Calculated properties

bare Mo(110), reaction MoO2Cl2 → MoOCl2* + O* at a full inhibitor layer of (dimethylamino)dimethyl(octyl)silane (bound by SiMe2(nOct)(NMe2) → SiC12H28N* + ½ H2; 2.6 per nm²), 1.54 nm² cell / r2SCAN+rVV10 / Bader charge of the reacting O atom at the transition state: -1.17 e
OH-terminated monoclinic HfO2(-111) (2.3 terminal and 2.3 bridging OH nm⁻²), reaction Ru(tmm)(CO)3 → Ru(tmm)(CO)2* + CO (Ru(tmm)(CO)3 = tricarbonyl(trimethylenemethane)ruthenium), A = 1.31 nm² per cell / r2SCAN+rVV10 / Bader charge of the reacting O atom at the transition state: -1.32 e / Bader charge of the reacting Ru atom at the transition state: 0.88 e / Bader charge of the reacting C atom at the transition state: 1.04 e
non-crystalline SiO2 with 4.1 surface OH groups per square nanometer, reaction O-[C3H9Si]* + Mn(iPr-amd)2 → O-Mn(iPr-amd)* + [C3H9Si]iPr-amd (Mn(iPr-amd)2 = bis(N,N'-diisopropylacetamidinato)manganese) at a full inhibitor layer of (dimethylamino)trimethylsilane (bound by SiMe3(NMe2) + H* → SiC3H9* + C2H7N; 2.8 per nm²), less one molecule per cell,, A = 1.45 nm² per cell / r2SCAN+rVV10 (remark: an unconfirmed saddle; one patch of a glass that a learned potential made; the slab has a lower form) / Bader charge of the reacting O atom at the transition state: -1.65 e / Bader charge of the reacting Si atom at the transition state: 2.91 e / Bader charge of the reacting Mn atom at the transition state: 1.41 e / Bader charge of the reacting N atom at the transition state: -1.23 e
amorphous WO3 with 4.1 OH per nm² (a model of tungsten's native oxide), carrying the product of O-H* + Mo(MeCp)(CO)2(NO) → O-Mo(CO)2(NO)* + MeCpH, reaction Mo(CO)2(NO)* + H2 → MoH(CO)2(NO)* + H* (with that H on an atom that held the fragment), 1.46 nm² cell / r2SCAN+rVV10 (remark: one patch of a glass that a learned potential made; the precursor's own reaction is doubtful) / Bader charge of the reacting O atom at the transition state: -1.19 e / Bader charge of the reacting Mo atom at the transition state: 1.64 e
non-crystalline Al2O3 with 7.2 surface OH groups per square nanometer, reaction Mo(CO)6 → Mo(CO)5* + CO at a full inhibitor layer of trimethoxy(phenyl)silane (bound by SiPh(OMe)3 + H* → SiC8H11O2* + CH4O; 1.8 per nm²), less one molecule per cell,, A = 1.11 nm² per cell / r2SCAN+rVV10 (remark: one patch of a glass that a learned potential made; the slab has a lower form) / Bader charge of the reacting O atom at the transition state: -1.40 e / Bader charge of the reacting Mo atom at the transition state: 1.51 e / Bader charge of the reacting C atom at the transition state: 1.16 e
wz-CoO(0001) with 5.7 bridging OH nm⁻², as a model of the native oxide on cobalt, reaction Ru(tmm)(CO)3 → Ru(tmm)(CO)2* + CO (Ru(tmm)(CO)3 = tricarbonyl(trimethylenemethane)ruthenium) at a full inhibitor layer of butylphosphonic acid (bound by BuPO3H2 → PC4H10O3* + H*; 2.8 per nm²), A = 1.40 nm² per cell / r2SCAN+rVV10 / Bader charge of the reacting O atom at the transition state: -1.21 e / Bader charge of the reacting Ru atom at the transition state: 0.86 e / Bader charge of the reacting C atom at the transition state: 1.18 e
hydroxylated (0001) surface of wurtzite ZnO with 5.6 bridging OH groups per nm², reaction O-H* + Hf(NMe2)4 → O-Hf(NMe2)3* + HNMe2 (Hf(NMe2)4 = tetrakis(dimethylamido)hafnium) at a full inhibitor layer of (dimethylamino)trimethylsilane (bound by SiMe3(NMe2) + H* → SiC3H9* + C2H7N; 2.8 per nm²), less one molecule per cell,, A = 1.44 nm² per cell / r2SCAN+rVV10 (remark: other bonds change too; the polar slab has an unscreened field) / Bader charge of the reacting O atom at the transition state: -1.30 e / Bader charge of the reacting H atom at the transition state: 0.56 e / Bader charge of the reacting Hf atom at the transition state: 2.53 e / Bader charge of the reacting N atom at the transition state: -1.19 e
β-Si3N4(0001) with 6.0 OH and 6.0 NH per nm², carrying the product of O-H* + MoCp2H2 → O-MoH(C5H5)2* + H2, reaction MoH(C5H5)2* + H2 → MoH2(C5H5)2* + H* (with that H on an atom that held the fragment, and then MoC10H12 leaves to the gas), A = 1.50 nm² per cell / r2SCAN+rVV10 (remark: the slab has a lower form) / Bader charge of the reacting O atom at the transition state: -1.56 e / Bader charge of the reacting Mo atom at the transition state: 1.47 e